DFT results

ordered W0.5Mo0.5Se0.5Te1.5 (P3m1) | SCAN+rVV10 | enthalpy of formation: -0.24 eV per atom
NbVO4 (Pmn2_1) | DFT-HSE06 | enthalpy of formation: -2.67 eV per atom
Zr3NbMg2C2 (P3m1) | DFT-HSE06 | enthalpy of formation: -0.51 eV per atom
Au2Pt7 (P-31m) | rMS-RPBEl | enthalpy of formation: 0.05 eV per atom
Ti5Co6Cu (Immm) | DFT-r2SCAN | enthalpy of formation: -0.25 eV per atom
Ta3WAs4 (Cm) | MACE-MPA-0 (machine-learned potential) | enthalpy of formation: -0.35 eV per atom
NaBCl4 (Cmcm) | DFT-r2SCAN | enthalpy of formation: -1.42 eV per atom
Mn5Co6Si (Immm) | DFT-PBEsol | enthalpy of formation: -0.15 eV per atom
Ba3Al2GeSi (C2/m) | DFT-PBEsol | enthalpy of formation: -0.44 eV per atom
YTiTa2O8 (I-4) | DFT-r2SCAN | enthalpy of formation: -3.30 eV per atom
Zn3V2O8 (C2/m) | DFT-HSE06 | enthalpy of formation: -2.00 eV per atom
Ga5B3N7Sb (P3m1) | DFT (LDA) (remark: doubtful: it includes the strain energy of another functional's geometry) | enthalpy of formation: -0.58 eV per atom
Lu6As3Sb2Bi (C2/m) | DFT-PBEsol | enthalpy of formation: -1.17 eV per atom
NaLuTe2 (P-6m2) | DFT-PBEsol | enthalpy of formation: -0.98 eV per atom
YAu3B2 (P6/mmm) | DFT-r2SCAN | enthalpy of formation: 0.14 eV per atom
Ag3Ge (Pmmn) | BEEF-vdW (remark: doubtful: it includes the strain energy of another functional's geometry) | enthalpy of formation: 0.11 eV per atom
Cr2Ga (I4/mcm) | MACE-MPA-0 (machine-learned potential) | enthalpy of formation: 0.25 eV per atom
ZrPt2 (Immm) | DFT-r2SCAN | enthalpy of formation: -1.09 eV per atom
LiSbO2 (P4/nmm) | r²SCAN+D3(BJ) | enthalpy of formation: -1.66 eV per atom
Hg2SnSiAs4 (Ama2) | DFT-r2SCAN (remark: doubtful: it includes the strain energy of another functional's geometry) | enthalpy of formation: 0.05 eV per atom
Pt3Cu2 (R-3m) | DFT-r2SCAN | enthalpy of formation: -0.15 eV per atom
ordered PbSe0.625S0.125Te0.25 (F222) | PET-MAD-S 1.6 (machine-learned potential) | enthalpy of formation: -0.62 eV per atom
Y3AlO6 (R3) | DFT-r2SCAN | enthalpy of formation: -3.68 eV per atom
YPd2Zn3 (P6/mmm) | vdW-DF-cx | enthalpy of formation: -0.66 eV per atom